DFT results

[HSE06 on r2SCAN geometries] underdense amorphous InGaZnO4 of density 5.53 g/cm³, Ga atom (bonded to 4 O; 2.77 Å from the defect) at interstitial H (charge +1; as a hydroxyl; nearest metals Ga at 2.4 Å, In at 2.7 Å, Ga at 2.8 Å, Zn at 2.9 Å and In at 3.5 Å) (remark: such values missed their lab check; a learned potential made the glass): ⁷¹Ga quadrupolar coupling constant C_Q = 13.7 MHz